Relaxed structures from a DFT study of interstitial O near the interface of HfO2/SiO2 on Si(110)

They can include metastable forms and reference structures, such as a clean host or a free molecule. Learned potentials proposed many of the starting structures, and made any amorphous part.

A periodic cell (H4Hf34O131Si122), relaxed in HSE06:
291
Lattice="10.8885 0 0 0 11.549 0 -0.6497 0.8591 35.8661" pbc="T T T"
Si 2.385 5.835 0.195
Si 7.995 5.989 0.292
Si 1.17 7.891 0.344
Si 6.693 7.964 0.289
Si 2.535 9.847 0.259
Si 6.753 3.938 0.365
Si 7.901 10.017 0.362
Si 8.101 2.031 0.542
Si 2.581 2.111 0.487
Si 1.22 0.206 0.576
Si 6.502 0.355 0.565
Si 1.105 3.918 0.565
Si 3.918 5.947 2.096
Si 5.291 7.895 2.205
Si 3.877 9.787 2.236
Si 5.344 4.052 2.285
Si 9.33 5.965 2.278
Si 10.716 7.901 2.304
Si 9.327 9.837 2.286
Si 5.173 0.189 2.43
Si 9.434 2.084 2.439
Si 3.926 2.162 2.393
Si 10.76 0.155 2.469
Si 10.688 4.042 2.465
Si 2.585 5.975 4.125
Si 6.654 4.06 4.234
Si 8.002 5.984 4.214
Si 1.184 7.879 4.223
Si 6.611 7.88 4.174
Si 2.56 9.783 4.209
Si 7.988 9.794 4.222
Si 1.243 0.174 4.318
Si 6.637 0.172 4.262
Si 2.535 2.147 4.28
Si 7.978 2.107 4.271
Si 1.201 4.079 4.322
Si 5.281 4.055 6.14
Si 3.91 5.97 6.101
Si 9.354 5.98 6.143
Si 5.275 7.882 6.107
Si 3.931 9.804 6.134
Si 5.273 0.191 6.16
Si 10.715 0.185 6.169
Si 3.93 2.129 6.163
Si 9.362 2.122 6.187
Si 10.716 4.061 6.23
Si 10.735 7.885 6.16
Si 9.355 9.801 6.151
Si 7.984 5.98 8.046
Si 6.606 7.885 8.037
Si 1.224 11.738 8.033
Si 6.629 0.199 8.073
Si 2.57 2.127 8.078
Si 7.995 2.126 8.111
Si 1.207 4.046 8.146
Si 6.634 4.047 8.063
Si 2.575 5.959 8.071
Si 1.226 7.897 8.067
Si 2.58 9.817 8.069
Si 7.971 9.804 8.068
Si 9.413 5.996 9.904
Si 10.696 11.728 9.869
Si 3.89 2.136 10.025
Si 9.404 2.122 10.015
Si 5.305 4.027 10.004
Si 3.913 5.93 10.033
Si -0.14 7.917 9.97
Si 5.243 7.884 9.957
Si 3.907 9.825 10.033
Si 9.351 9.815 9.974
Si 5.264 11.751 9.982
Si -0.165 4.072 10.072
Si 6.857 4.022 11.796
Si 8.086 5.999 11.793
Si 6.702 7.879 11.78
Si 1.12 11.736 11.752
Si 2.365 2.172 11.85
Si 1.241 7.869 11.876
Si 8.031 9.824 11.932
Si 6.669 11.77 11.851
Si 8.106 2.057 11.977
Si 2.542 5.942 11.985
Si 2.515 9.846 11.967
Si 1.026 4.073 12.125
Si 5.373 4.106 13.517
Si 5.152 0.44 13.598
Si 3.838 2.349 13.591
Si 5.384 8.013 13.678
Si 4.096 9.928 13.737
Si -0.136 11.716 13.697
Si 4.073 6.011 13.791
Si 9.278 5.999 13.796
Si -0.08 7.786 13.782
Si 9.487 9.692 13.831
Si 9.22 1.903 14.106
Si 10.439 3.996 14.141
O 1.228 11.864 14.665
H 5.867 0.688 14.85
H 8.287 6.209 14.887
O 6.348 8.346 14.965
O 3.298 2.791 15.119
O 5.638 3.965 15.183
O 0.829 7.804 15.184
O 3.514 5.482 15.28
O 8.744 9.343 15.267
O 8.247 1.486 15.396
O 3.854 9.718 15.363
O 0.241 4.237 15.647
Si 4.117 4.04 15.832
Si 7.272 9.244 15.931
O 6.851 10.805 16.108
Si 1.251 11.538 16.234
O 0.43 10.154 16.372
Si 7.624 0.596 16.625
Si 0.924 8.626 16.561
Si 3.443 9.916 16.89
O 2.693 11.354 16.922
O 0.507 1.151 17.008
Si -0.138 4.509 17.183
O 2.419 8.684 17.177
O 9.394 5.389 17.345
O 4.061 3.932 17.419
O 7.195 8.515 17.354
O 6.549 1.432 17.527
O 8.795 11.658 17.634
O -0.044 8.034 17.68
O 10.421 3.172 18.02
O 1.046 5.266 17.986
O 4.525 9.933 18.092
Si 0.486 1.94 18.39
O 7.059 5.904 18.646
Si 8.648 5.769 18.703
O 1.942 2.329 18.994
Si 6.533 1.822 19.108
O 8.993 7.344 19.154
Hf 6.869 7.958 19.183
Si 10.491 8.015 19.233
O 7.322 3.186 19.343
Hf 3.668 3.738 19.335
Hf 9.135 11.147 19.489
O -0.097 1.031 19.631
Si 1.248 5.551 19.589
O 5.026 2.079 19.746
O 4.79 7.934 19.667
Si 4.245 9.51 19.653
O 2.833 5.582 19.81
O 7.737 9.636 19.9
O 7.28 0.632 19.968
O 0.593 6.993 19.984
O 10.394 9.456 19.96
O 9.005 5.002 20.082
O 2.756 9.831 20.131
O 0.578 4.381 20.472
O 5.028 4.809 20.499
Hf 7.004 4.577 20.72
O 5.26 10.153 20.728
O 6.713 6.751 21.013
Hf 1.628 1.485 21.054
O 3.013 2.973 21.115
Hf 4.502 6.671 21.419
O 9.055 11.308 21.523
Hf 6.932 10.795 21.61
O 3.186 12.06 21.8
Hf 10.1 4.666 21.923
Hf 4.599 2.134 21.974
O 3.104 7.991 22.022
O 0.741 11.235 21.97
O 6.404 3.082 22.061
O 9.547 7.487 22.091
Hf 2.493 10.021 22.139
Hf 10.005 9.465 22.23
O 8.085 5.056 22.505
O 7.818 9.259 22.64
O 5.658 12.035 22.624
O 9.442 2.899 22.719
O 1.022 2.202 22.797
O 3.408 5.597 22.781
Hf 7.748 7.151 22.811
O 0.959 8.803 22.925
O 0.514 5.569 22.985
O 5.614 7.419 23.1
Hf 10.174 0.908 23.224
Hf 1.782 6.995 23.44
O 3.77 2.925 23.714
O 8.231 0.956 23.845
Hf 7.572 2.899 23.755
O 3.757 10.032 23.776
O 9.871 10.539 23.886
O 5.984 4.659 24.451
Hf 4.023 4.885 24.531
Hf 4.874 8.499 24.628
O 6.244 10.141 24.61
Hf 4.934 11.691 24.561
Hf 1.917 2.345 24.725
O 8.352 6.678 24.733
O 6.072 1.851 24.82
O 3.329 7.108 24.821
O 0.224 1.199 24.99
O 3.109 0.813 25.245
O 2.118 4.321 25.278
Hf 8.265 10.626 25.322
O 0.705 6.84 25.352
O 7.945 3.519 25.656
O 5.856 7.065 25.937
O 9.553 9.176 25.915
Hf 7.159 5.45 25.996
Hf 9.795 7.333 26.101
O 8.962 12.083 26.405
O 4.52 9.2 26.621
O 5.179 11.805 26.628
Hf 6.426 2.383 26.75
O 3.915 5.453 26.685
Hf 1.764 5.728 26.815
O 1.597 2.086 26.883
O 7.365 10.144 27.025
Hf -0.086 12.096 27.045
O 4.4 2.595 27.21
O 8.584 6.153 27.32
Hf 3.236 0.828 27.408
O 6.223 4.315 27.422
O 1.745 10.845 27.382
Hf 4.518 7.311 27.486
O 0.151 4.717 27.574
O 2.478 7.563 27.628
Hf 5.713 10.25 27.893
O -0.109 7.453 27.963
Hf 1.158 9.048 28.292
O 6.802 1.657 28.511
O -0.418 1.773 28.488
Hf 4.396 4.202 28.452
O 2.462 4.573 28.471
O 6.184 8.238 28.492
O -0.495 10.446 28.486
Hf 1.031 3.075 28.695
Hf 9.755 5.7 28.975
O 4.277 11.464 29.005
O 4.846 6.084 29.136
O 4.988 8.662 29.242
O 2.62 1.854 29.271
O 8.036 11.325 29.643
O 8.251 4.625 29.717
Si 9.483 10.637 29.826
Si 7.292 1.171 29.959
O 0.183 4.365 30.138
O 1.777 8.948 30.104
O 4.655 3.295 30.346
O 9.098 9.187 30.332
Hf 4.078 1.131 30.593
O 8.314 2.203 30.635
O 9.661 6.773 30.629
Hf 5.294 7.139 30.813
O 6.009 0.916 30.898
O -0.501 11.452 30.887
Si 8.158 3.754 31.062
O 7.151 7.545 31.187
Si 8.721 7.921 31.233
O 0.381 2.308 31.614
O 3.936 8.312 31.568
Si 2.343 8.462 31.555
Si 0.027 3.893 31.698
Si 5.172 3.994 31.76
O 4.76 5.528 31.841
O 6.774 3.923 31.869
O 1.69 7.031 31.93
Si -0.252 0.891 32.123
O 9.369 4.094 32.104
O 3.27 11.731 32.112
O 1.073 4.633 32.681
O 1.907 9.509 32.69
O 4.443 3.017 32.848
O 9.033 8.355 32.76
O 9.264 1.105 32.944
Si 2.246 11.02 33.14
O 0.849 11.816 33.108
Si 1.237 6.168 33.206
O -0.227 6.575 33.721
Si 9.561 7.674 34.101
Si 8.95 1.134 34.519
Si 4.356 3.013 34.478
O 2.241 6.394 34.48
O 2.72 10.931 34.701
O 8.136 2.474 34.946
O 2.812 3.039 34.949
O 8.365 6.91 34.871
O 8.163 11.316 34.915
O 5.03 1.653 35.048
O 5.117 4.367 34.963
H 5.146 8.803 34.961
O 10.247 8.807 35.029
O -0.523 1.229 35.251
H -0.495 4.598 35.3

A periodic cell (H4Hf34O131Si122), relaxed in HSE06:
291
Lattice="10.8885 0 0 0 11.549 0 -0.6497 0.8591 35.8661" pbc="T T T"
Si 2.386 5.835 0.195
Si 7.996 5.989 0.292
Si 1.171 7.89 0.344
Si 6.694 7.964 0.288
Si 2.536 9.847 0.259
Si 6.754 3.938 0.365
Si 7.902 10.017 0.361
Si 8.102 2.031 0.542
Si 2.582 2.111 0.487
Si 1.221 0.205 0.576
Si 6.503 0.355 0.565
Si 1.106 3.918 0.565
Si 3.919 5.947 2.096
Si 5.292 7.895 2.204
Si 3.878 9.787 2.236
Si 5.345 4.052 2.285
Si 9.331 5.965 2.279
Si 10.717 7.901 2.303
Si 9.328 9.837 2.285
Si 5.174 0.189 2.43
Si 9.435 2.084 2.439
Si 3.926 2.162 2.393
Si 10.761 0.155 2.469
Si 10.689 4.042 2.465
Si 2.587 5.975 4.125
Si 6.656 4.06 4.234
Si 8.003 5.984 4.214
Si 1.185 7.879 4.223
Si 6.612 7.88 4.174
Si 2.561 9.783 4.209
Si 7.989 9.794 4.222
Si 1.244 0.174 4.318
Si 6.638 0.172 4.261
Si 2.536 2.147 4.28
Si 7.979 2.107 4.271
Si 1.202 4.079 4.322
Si 5.282 4.055 6.14
Si 3.911 5.97 6.101
Si 9.355 5.98 6.143
Si 5.276 7.882 6.107
Si 3.932 9.804 6.134
Si 5.274 0.19 6.16
Si 10.716 0.185 6.169
Si 3.932 2.128 6.163
Si 9.363 2.122 6.187
Si 10.717 4.06 6.23
Si 10.736 7.884 6.16
Si 9.356 9.801 6.151
Si 7.984 5.979 8.046
Si 6.607 7.885 8.037
Si 1.226 11.738 8.033
Si 6.63 0.199 8.073
Si 2.571 2.127 8.078
Si 7.996 2.126 8.111
Si 1.208 4.045 8.146
Si 6.635 4.047 8.063
Si 2.576 5.959 8.071
Si 1.227 7.897 8.067
Si 2.581 9.817 8.069
Si 7.972 9.804 8.068
Si 9.414 5.995 9.905
Si 10.696 11.728 9.868
Si 3.891 2.136 10.025
Si 9.405 2.122 10.015
Si 5.306 4.026 10.004
Si 3.914 5.93 10.033
Si -0.14 7.917 9.97
Si 5.244 7.884 9.957
Si 3.908 9.825 10.033
Si 9.352 9.815 9.974
Si 5.265 11.751 9.982
Si -0.164 4.071 10.072
Si 2.366 2.172 11.85
Si 6.858 4.022 11.796
Si 8.087 5.999 11.793
Si 6.703 7.879 11.78
Si 1.121 11.736 11.751
Si 1.242 7.869 11.876
Si 8.032 9.824 11.932
Si 6.67 11.769 11.851
Si 8.108 2.056 11.977
Si 2.543 5.942 11.985
Si 2.516 9.846 11.967
Si 1.027 4.073 12.125
Si 5.374 4.106 13.516
Si 5.153 0.44 13.598
Si 3.838 2.349 13.591
Si 5.384 8.013 13.678
Si 4.097 9.928 13.736
Si -0.135 11.715 13.697
Si 4.074 6.011 13.791
Si 9.28 5.999 13.796
Si -0.079 7.786 13.781
Si 9.487 9.691 13.83
Si 9.222 1.902 14.106
Si 10.44 3.996 14.141
O 1.23 11.859 14.664
H 5.868 0.689 14.85
H 8.289 6.209 14.887
O 6.349 8.346 14.964
O 3.299 2.791 15.119
O 5.639 3.964 15.183
O 0.831 7.807 15.183
O 3.515 5.482 15.28
O 8.745 9.343 15.267
O 8.248 1.486 15.396
O 3.854 9.719 15.363
O 0.242 4.237 15.647
Si 4.118 4.04 15.832
Si 7.273 9.244 15.931
O 6.852 10.805 16.107
Si 1.252 11.538 16.234
O 0.43 10.154 16.378
Si 7.625 0.596 16.624
Si 0.925 8.626 16.562
Si 3.444 9.917 16.89
O 2.694 11.354 16.923
O 0.51 1.155 17.004
Si -0.137 4.508 17.183
O 2.42 8.684 17.177
O 9.395 5.388 17.344
O 4.062 3.932 17.419
O 7.196 8.515 17.353
O 6.55 1.432 17.526
O 8.796 11.659 17.633
O -0.042 8.03 17.68
O 10.421 3.172 18.021
O 1.047 5.265 17.986
O 4.526 9.933 18.091
Si 0.487 1.94 18.388
O 7.06 5.904 18.645
Si 8.649 5.768 18.703
O 1.943 2.329 18.994
Si 6.533 1.821 19.107
O 8.993 7.343 19.153
Hf 6.869 7.957 19.183
Si 10.492 8.014 19.233
O 7.322 3.185 19.343
Hf 3.669 3.738 19.334
Hf 9.136 11.146 19.488
O -0.095 1.029 19.629
Si 1.248 5.55 19.589
O 5.026 2.079 19.745
O 4.79 7.933 19.666
Si 4.245 9.509 19.652
O 2.834 5.581 19.81
O 7.737 9.636 19.899
O 7.28 0.631 19.967
O 0.593 6.992 19.985
O 10.394 9.455 19.959
O 9.006 5.002 20.081
O 2.757 9.83 20.13
O 0.579 4.38 20.472
O 5.029 4.809 20.498
Hf 7.005 4.576 20.719
O 5.26 10.152 20.728
O 6.714 6.75 21.012
Hf 1.629 1.485 21.053
O 3.013 2.972 21.114
Hf 4.503 6.67 21.419
O 9.055 11.308 21.522
Hf 6.932 10.795 21.609
O 3.187 12.059 21.798
Hf 10.101 4.665 21.922
Hf 4.599 2.133 21.973
O 3.105 7.99 22.021
O 0.741 11.235 21.969
O 6.405 3.081 22.06
O 9.547 7.487 22.09
Hf 2.494 10.021 22.138
Hf 10.006 9.465 22.229
O 8.086 5.056 22.504
O 7.819 9.258 22.639
O 5.658 12.034 22.623
O 9.442 2.898 22.718
O 1.023 2.201 22.796
O 3.408 5.596 22.781
Hf 7.749 7.15 22.81
O 0.959 8.802 22.923
O 0.514 5.569 22.984
O 5.615 7.419 23.099
Hf 10.174 0.908 23.224
Hf 1.783 6.995 23.439
O 3.77 2.924 23.713
O 8.232 0.956 23.844
Hf 7.572 2.899 23.754
O 3.758 10.031 23.775
O 9.871 10.539 23.885
O 5.985 4.658 24.45
Hf 4.024 4.885 24.53
Hf 4.875 8.498 24.627
O 6.245 10.141 24.609
Hf 4.935 11.69 24.561
Hf 1.918 2.344 24.725
O 8.353 6.678 24.732
O 6.072 1.851 24.819
O 3.33 7.108 24.82
O 0.224 1.198 24.99
O 3.109 0.813 25.244
O 2.118 4.321 25.277
Hf 8.265 10.626 25.322
O 0.705 6.84 25.351
O 7.946 3.519 25.655
O 5.856 7.064 25.936
O 9.554 9.176 25.915
Hf 7.159 5.45 25.995
Hf 9.796 7.333 26.1
O 8.963 12.083 26.405
O 4.521 9.199 26.62
O 5.18 11.805 26.628
Hf 6.427 2.383 26.749
O 3.915 5.453 26.683
Hf 1.764 5.728 26.814
O 1.597 2.086 26.882
O 7.366 10.142 27.024
Hf -0.086 12.096 27.045
O 4.4 2.595 27.209
O 8.584 6.153 27.319
Hf 3.236 0.828 27.407
O 6.223 4.315 27.42
O 1.745 10.845 27.381
Hf 4.518 7.31 27.485
O 0.151 4.717 27.573
O 2.479 7.563 27.626
Hf 5.713 10.25 27.892
O -0.108 7.452 27.962
Hf 1.159 9.048 28.291
O 6.803 1.66 28.511
O -0.417 1.773 28.488
Hf 4.396 4.202 28.451
O 2.462 4.573 28.47
O 6.183 8.237 28.492
O -0.494 10.445 28.486
Hf 1.031 3.075 28.695
Hf 9.755 5.7 28.974
O 4.278 11.464 29.004
O 4.845 6.084 29.135
O 4.985 8.662 29.241
O 2.621 1.854 29.271
O 8.038 11.327 29.64
O 8.251 4.626 29.716
Si 9.484 10.637 29.826
Si 7.294 1.172 29.958
O 0.184 4.366 30.138
O 1.778 8.947 30.103
O 4.656 3.296 30.346
O 9.097 9.189 30.334
Hf 4.08 1.131 30.592
O 8.315 2.204 30.635
O 9.662 6.775 30.627
Hf 5.294 7.14 30.811
O 6.011 0.916 30.897
O -0.5 11.453 30.887
Si 8.159 3.755 31.062
O 7.152 7.544 31.187
Si 8.721 7.922 31.233
O 0.382 2.309 31.613
O 3.937 8.312 31.568
Si 2.344 8.463 31.555
Si 0.028 3.894 31.698
Si 5.172 3.995 31.76
O 4.761 5.529 31.839
O 6.775 3.924 31.869
O 1.691 7.031 31.93
Si -0.25 0.892 32.123
O 9.369 4.095 32.103
O 3.272 11.732 32.111
O 1.074 4.633 32.68
O 1.907 9.51 32.689
O 4.444 3.018 32.848
O 9.033 8.354 32.761
O 9.265 1.105 32.944
Si 2.247 11.02 33.14
O 0.851 11.817 33.108
Si 1.238 6.168 33.206
O -0.227 6.574 33.72
Si 9.561 7.673 34.101
Si 8.951 1.134 34.519
Si 4.356 3.014 34.478
O 2.242 6.394 34.48
O 2.721 10.931 34.7
O 8.137 2.474 34.946
O 2.813 3.04 34.949
O 8.366 6.909 34.872
O 8.164 11.316 34.915
O 5.031 1.653 35.047
O 5.118 4.368 34.964
H 5.146 8.803 34.961
O 10.248 8.807 35.029
O -0.522 1.228 35.251
H -0.494 4.598 35.3

A periodic cell (H4Hf34O131Si122, charge -1, net moment 1 μB), relaxed in HSE06:
291
Lattice="10.8885 0 0 0 11.549 0 -0.6497 0.8591 35.8661" pbc="T T T"
Si 2.4 5.864 0.204
Si 2.563 9.874 0.247
Si 8.028 6.032 0.314
Si 1.184 7.926 0.333
Si 6.71 7.999 0.279
Si 7.885 10.073 0.344
Si 6.774 4.001 0.384
Si 6.486 0.43 0.501
Si 8.111 2.077 0.525
Si 2.598 2.163 0.475
Si 1.255 0.24 0.571
Si 1.106 3.955 0.571
Si 3.928 5.979 2.105
Si 5.306 7.926 2.199
Si 3.891 9.819 2.232
Si 5.358 4.087 2.3
Si 9.345 6.006 2.3
Si 10.726 7.944 2.296
Si 9.327 9.881 2.272
Si 5.182 0.229 2.393
Si 9.442 2.113 2.431
Si 3.933 2.2 2.39
Si 10.78 0.189 2.462
Si 10.692 4.074 2.471
Si 2.591 6.005 4.127
Si 6.64 0.202 4.237
Si 6.666 4.088 4.245
Si 8.01 6.014 4.226
Si 1.191 7.913 4.219
Si 6.62 7.911 4.172
Si 2.573 9.813 4.207
Si 7.997 9.827 4.215
Si 1.25 0.202 4.32
Si 7.988 2.132 4.266
Si 2.542 2.175 4.278
Si 1.208 4.106 4.323
Si 5.281 0.213 6.146
Si 5.287 4.077 6.145
Si 3.915 5.994 6.103
Si 5.281 7.906 6.104
Si 3.938 9.828 6.133
Si 9.359 9.825 6.148
Si 10.721 0.207 6.17
Si 9.367 2.142 6.185
Si 3.936 2.15 6.161
Si 10.722 4.082 6.231
Si 9.361 6.003 6.15
Si 10.742 7.91 6.157
Si 1.228 0.205 8.035
Si 7.988 5.996 8.05
Si 6.609 7.901 8.034
Si 6.631 0.215 8.065
Si 2.575 2.142 8.077
Si 7.999 2.142 8.109
Si 1.211 4.06 8.146
Si 6.637 4.063 8.069
Si 2.579 5.975 8.072
Si 1.23 7.915 8.066
Si 2.585 9.834 8.069
Si 7.975 9.821 8.066
Si 9.415 6.004 9.908
Si 10.697 11.738 9.87
Si 3.892 2.146 10.025
Si 9.403 2.131 10.016
Si 5.307 4.036 10.008
Si 3.914 5.939 10.035
Si -0.138 7.927 9.969
Si 5.244 7.895 9.952
Si 3.908 9.835 10.034
Si 9.351 9.825 9.975
Si 5.266 11.761 9.976
Si -0.162 4.08 10.072
Si 2.365 2.176 11.849
Si 6.855 4.026 11.803
Si 8.087 6.001 11.794
Si 6.703 7.882 11.772
Si 1.119 11.741 11.754
Si 6.666 11.772 11.85
Si 1.243 7.872 11.874
Si 8.031 9.828 11.934
Si 8.104 2.059 11.978
Si 2.544 5.944 11.988
Si 2.515 9.851 11.967
Si 1.025 4.076 12.127
Si 5.371 4.103 13.526
Si 5.148 0.436 13.6
Si 3.836 2.348 13.593
Si 5.383 8.009 13.668
Si 4.095 9.922 13.738
Si -0.138 11.716 13.7
Si 4.072 6.007 13.798
Si 9.277 5.995 13.796
Si -0.081 7.78 13.777
Si 9.489 9.688 13.834
Si 9.212 1.897 14.11
Si 10.435 3.989 14.144
O 1.225 11.87 14.664
H 5.867 0.684 14.849
H 8.287 6.211 14.887
O 6.36 8.341 14.938
O 3.291 2.79 15.114
O 5.63 3.959 15.19
O 0.827 7.786 15.176
O 3.512 5.478 15.284
O 8.751 9.325 15.265
O 8.238 1.477 15.393
O 3.856 9.694 15.359
O 0.239 4.22 15.643
Si 4.108 4.034 15.846
Si 7.275 9.226 15.929
O 6.858 10.789 16.092
Si 1.251 11.526 16.232
O 0.433 10.138 16.344
Si 7.622 0.58 16.629
Si 0.915 8.61 16.556
Si 3.439 9.894 16.887
O 2.696 11.334 16.908
O 0.508 1.127 17.017
Si -0.141 4.485 17.185
O 2.411 8.664 17.166
O 9.391 5.363 17.334
O 7.183 8.481 17.334
O 4.042 3.912 17.427
O 6.532 1.403 17.519
O 8.797 11.652 17.63
O -0.06 8.029 17.669
O 10.416 3.145 18.013
O 1.044 5.246 17.976
O 4.517 9.905 18.087
Si 0.479 1.916 18.404
O 7.048 5.886 18.6
Si 8.632 5.743 18.69
O 1.932 2.305 19.004
Si 6.514 1.795 19.104
O 8.984 7.316 19.141
Hf 6.859 7.928 19.179
Si 10.477 7.995 19.227
O 7.3 3.164 19.316
Hf 3.652 3.7 19.356
Hf 9.112 11.127 19.498
O -0.106 1.005 19.638
Si 1.24 5.528 19.584
O 5.008 2.045 19.74
O 4.785 7.907 19.662
Si 4.234 9.479 19.652
O 2.823 5.55 19.81
O 7.718 9.628 19.842
O 7.264 0.612 19.965
O 0.59 6.975 19.962
O 10.375 9.432 19.956
O 8.985 4.976 20.068
O 2.743 9.785 20.125
O 0.56 4.359 20.453
O 5.019 4.782 20.488
Hf 6.992 4.537 20.716
O 5.25 10.134 20.714
O 6.723 6.702 20.976
Hf 1.604 1.449 21.083
O 3.002 2.934 21.132
Hf 4.503 6.639 21.423
O 9.029 11.285 21.528
Hf 6.916 10.76 21.615
O 3.171 12.013 21.76
Hf 10.101 4.676 21.919
Hf 4.597 2.074 21.989
O 6.389 3.051 22.043
O 3.104 7.963 22.028
O 0.717 11.176 21.991
O 9.57 7.424 22.088
Hf 2.496 9.989 22.144
Hf 10 9.424 22.235
O 8.077 5.019 22.51
O 7.796 9.169 22.514
O 5.662 11.997 22.641
O 9.476 2.895 22.696
O 3.417 5.574 22.795
Hf 7.752 7.11 22.797
O 1.027 2.114 22.85
O 0.556 5.545 22.954
O 0.958 8.774 22.956
O 5.628 7.375 23.052
Hf 10.128 0.866 23.276
Hf 1.797 6.973 23.467
O 3.767 2.858 23.716
O 3.817 10.046 23.722
Hf 7.583 2.932 23.754
O 8.247 1.022 23.903
O 9.734 10.465 23.886
O 5.997 4.668 24.416
Hf 4.033 4.795 24.513
Hf 4.916 8.514 24.568
O 6.349 10.118 24.573
Hf 5.026 11.669 24.641
O 8.354 6.763 24.741
O 6.056 1.881 24.806
Hf 1.92 2.245 24.761
O 3.352 7.137 24.837
O 0.212 1.094 25.041
O 2.072 4.231 25.218
O 3.181 0.764 25.301
O 0.665 6.747 25.347
Hf 8.284 10.477 25.517
O 7.972 3.534 25.635
O 5.864 7.07 25.923
Hf 7.156 5.467 26.004
O 9.778 9.23 26.044
Hf 9.815 7.34 26.139
O 4.526 9.246 26.462
O 8.909 11.984 26.537
O 3.869 5.357 26.593
O 5.353 11.816 26.691
Hf 6.463 2.341 26.766
Hf 1.727 5.583 26.771
O 1.617 2.045 26.909
O 7.312 9.718 27.077
Hf -0.07 12.033 27.108
O 4.437 2.578 27.272
O 8.602 6.125 27.311
Hf 4.332 7.341 27.291
O 6.246 4.283 27.363
O 1.761 10.833 27.422
Hf 3.288 0.827 27.451
O 2.33 7.471 27.504
O 0.143 4.645 27.599
O -0.168 7.44 28.009
Hf 5.687 10.135 28.022
Hf 1.155 9.019 28.301
Hf 4.464 4.272 28.436
O -0.373 1.728 28.535
O 2.493 4.548 28.472
O 6.914 1.775 28.559
O -0.452 10.412 28.565
Hf 1.068 3.04 28.75
O 5.069 6.169 28.848
O 4.605 8.582 28.849
Hf 9.794 5.705 28.994
O 4.319 11.502 29.022
O 2.635 1.83 29.313
O 8.185 11.445 29.66
O 8.277 4.682 29.757
O 6.27 9.378 29.874
Si 9.538 10.635 29.91
Si 7.382 1.244 29.996
O 1.791 8.903 30.097
O 0.216 4.361 30.157
O 4.712 3.333 30.312
O 9.066 9.211 30.411
Hf 5.419 7.442 30.485
Hf 4.165 1.18 30.602
O 9.83 6.806 30.637
O 8.363 2.285 30.722
O 6.086 0.972 30.914
O -0.401 11.419 30.965
Si 8.172 3.84 31.119
O 7.283 7.286 31.124
Si 8.771 7.861 31.229
O 4.818 5.707 31.504
O 4.028 8.378 31.525
Si 2.445 8.493 31.538
O 0.407 2.339 31.655
Si 0.053 3.928 31.725
Si 5.192 4.185 31.67
O 6.782 4.011 31.912
O 1.787 7.079 31.982
O 9.405 4.171 32.15
Si -0.184 0.906 32.163
O 3.353 11.839 32.165
O 1.997 9.58 32.644
O 1.114 4.67 32.694
O 4.42 3.28 32.819
O 9.018 8.308 32.776
O 9.315 1.11 32.963
Si 2.328 11.072 33.144
Si 1.302 6.201 33.219
O 0.926 11.872 33.17
O -0.155 6.614 33.761
Si 9.594 7.68 34.111
Si 4.364 3.16 34.433
Si 8.968 1.168 34.522
O 2.292 6.4 34.518
O 2.786 10.94 34.717
O 8.155 2.514 34.939
O 2.829 3.132 34.949
O 8.435 6.906 34.932
O 8.171 11.356 34.917
O 5.05 1.784 34.981
O 5.117 4.49 34.995
O -0.627 8.847 35.023
H 5.159 8.814 34.956
O -0.523 1.267 35.286
H -0.498 4.633 35.311
